{"compound": "trigonal Al2CoNi2Ti", "space_group": "P3m1", "system": "(11-20) facet, 8.2 Å thick film", "method": "vdW-DF2", "density of states N(E) averaged over approximately E_F ± 0.2 eV [states/eV per atom]": 0.753}